Simulation summary

Crystal; Symmetry; Method; Computed energy band gap [eV]
Mo₂Te₈TiW; Imm2; r2SCAN+rVV10; 0.00